Calculated properties

ordered AlAs$_{0.5}$Sb$_{0.5}$ (P$\bar{4}$m2) | LDA | reciprocal of the direction-averaged inverse hole effective mass: 0.192 m_e | polycrystalline shear modulus in the Voigt-Reuss-Hill approximation: 34.95 GPa | VRH-averaged elastic modulus E: 88.91 GPa | C$_{11}$: 118.6 GPa | C$_{12}$: 27.47 GPa
CaCdAsBr (Pmm2), at 1 GPa | GLLB-SC (remark: doubtful) | reciprocal of the direction-averaged inverse hole effective mass: 2.208 m_e
WSe$_3$ (tungsten triselenide) (P4/ncc) | r2SCAN | reciprocal of the direction-averaged inverse hole effective mass: 0.815 m_e
wurtzite aluminum nitride, [0001]–[11$\bar{2}$0] shear strain: +2.4% | PBEsol | reciprocal of the direction-averaged inverse hole effective mass: 0.638 m_e | strain energy per atom: 2.038 meV/atom | stress in shear: 2.595 GPa
GeHf$_5$N$_8$ (Pm) | GLLB-SC (remark: doubtful) | reciprocal of the direction-averaged inverse hole effective mass: 1.922 m_e
Li$_2$TaNbO$_6$ (Fm$\bar{3}$m), P = 10 GPa | mBJ (remark: doubtful) | reciprocal of the direction-averaged inverse hole effective mass: 1.797 m_e
MgSnZn2O4 (Cm) | LDA | reciprocal of the direction-averaged inverse hole effective mass: 1.387 m_e
YScGaN$_3$ (P3m1) | r2SCAN | reciprocal of the direction-averaged inverse hole effective mass: 0.680 m_e
BaCaHf$_2$O$_6$ (Fm$\bar{3}$m) | LDA | reciprocal of the direction-averaged inverse hole effective mass: 1.182 m_e
cesium thallium iodide CsTlI2 (P-3m1, No. 164) | PBE | reciprocal of the direction-averaged inverse hole effective mass: 1.308 m_e | polycrystalline shear modulus in the Voigt-Reuss-Hill approximation: 4.41 GPa | VRH-averaged elastic modulus E: 11.60 GPa | C$_{11}$: 14.00 GPa | C$_{12}$: 8.48 GPa
ScN (scandium nitride) (F$\bar{4}$3m), lattice fixed to that of GaN | r2SCAN (remark: doubtful) | reciprocal of the direction-averaged inverse hole effective mass: 1.349 m_e
Pb$_2$BiNbO$_6$ (Amm2), biaxial ε$_∥$ = -3%, (010) plane | r2SCAN | reciprocal of the direction-averaged inverse hole effective mass: 0.702 m_e | strain energy per atom: 9.180 meV/atom | mean biaxial stress (tension positive): -3.011 GPa
As$_2$TaNbO$_8$ (Pm) | optB88-vdW | reciprocal of the direction-averaged inverse hole effective mass: 2.121 m_e
Be$_2$ZnCl$_6$ (C222) | r2SCAN (remark: doubtful) | reciprocal of the direction-averaged inverse hole effective mass: 2.551 m_e
Sr$_2$HfTiO$_6$ (Fm$\bar{3}$m), ε$_{biax}$ = +2.4% in the (001) plane, all other strains zero | PBEsol | reciprocal of the direction-averaged inverse hole effective mass: 1.234 m_e | strain energy per atom: 18.19 meV/atom | mean biaxial stress (tension positive): 9.271 GPa
Sn2CO6 (C222) | PW91 (remark: doubtful) | reciprocal of the direction-averaged inverse hole effective mass: 5.084 m_e
ordered PbS$_{0.2}$Te$_{0.8}$ (I4/mmm), [001]–[100] shear strain: +3.38% | PBE | reciprocal of the direction-averaged inverse hole effective mass: 0.130 m_e | strain energy per atom: 1.626 meV/atom | stress in shear: 0.457 GPa
ordered W$_{0.5}$Mo$_{0.5}$O$_2$ (P$\bar{6}$m2) | PBE | reciprocal of the direction-averaged inverse hole effective mass: 0.508 m_e
monoclinic LiYO$_2$, biaxial ε$_∥$ = -2.4%, (001) plane | GLLB-SC (remark: doubtful) | reciprocal of the direction-averaged inverse hole effective mass: 1.663 m_e
YLuO3 (P3m1) | PBE | reciprocal of the direction-averaged inverse hole effective mass: 0.878 m_e
Cs$_2$PbSnBr$_6$ (Fm$\bar{3}$m), uniaxial ε_[001] = +1.6%, ε$_⊥$ = 0 | LDA | reciprocal of the direction-averaged inverse hole effective mass: 0.062 m_e | strain energy per atom: 1.915 meV/atom | applied uniaxial stress (σ > 0 for tension): 0.970 GPa
ordered HfS$_{1.2}$Se$_{0.8}$ (Cm), biaxial ε$_∥$ = -1%, (001) plane | PBE+D3(BJ) | reciprocal of the direction-averaged inverse hole effective mass: 0.530 m_e | strain energy per atom: 2.402 meV/atom | mean biaxial stress (tension positive): -1.635 GPa
SnMgGe2N4 (Cm), -2.4% biaxial strain in the (001) plane | PBE | reciprocal of the direction-averaged inverse hole effective mass: 0.736 m_e
GeBiInS$_4$, atomically thin sheet | PBEsol (remark: doubtful: the gap is so narrow that the bands may be inverted) | reciprocal of the direction-averaged inverse hole effective mass: 0.705 m_e
wurtzite silicon carbide, -1.5% [0001] uniaxial strain | WC | reciprocal of the direction-averaged inverse hole effective mass: 0.621 m_e | strain energy per atom: 4.034 meV/atom | applied uniaxial stress (σ > 0 for tension): -8.182 GPa [lab value: unstrained SiC (phase not stated): hole mass = 1 m_e (mean value)]
CsKSnCl$_6$ (F$\bar{4}$3m), uniaxial ε_[001] = -2.4%, ε$_⊥$ = 0 | PBE (remark: doubtful) | reciprocal of the direction-averaged inverse hole effective mass: 1.787 m_e
Pb$_6$SeTe$_5$ (C2/m), biaxial ε$_∥$ = +1.2%, (100) plane | PBEsol (remark: doubtful) | reciprocal of the direction-averaged inverse hole effective mass: 0.133 m_e
GeC$_3$O$_8$ (C2), +2% [100] uniaxial strain | LDA | reciprocal of the direction-averaged inverse hole effective mass: 1.931 m_e
Sr$_3$SeTe$_2$ (P$\bar{6}$m2), lattice fixed to that of Ca$_3$SeTe$_2$ | PBEsol | reciprocal of the direction-averaged inverse hole effective mass: 0.464 m_e
cubic lanthanum aluminate (Pm$\bar{3}$m), biaxial ε$_∥$ = +1.5%, (111) plane | PBEsol | reciprocal of the direction-averaged inverse hole effective mass: 0.919 m_e | strain energy per atom: 6.946 meV/atom | mean biaxial stress (tension positive): 6.684 GPa
InGaAlN$_3$ (P3m1), +1.2% [11$\bar{2}$0] uniaxial strain | PBEsol | reciprocal of the direction-averaged inverse hole effective mass: 0.544 m_e | strain energy per atom: 1.203 meV/atom | applied uniaxial stress (σ > 0 for tension): 2.666 GPa
GeSnO$_3$ (Amm2) | PBE | reciprocal of the direction-averaged inverse hole effective mass: 1.775 m_e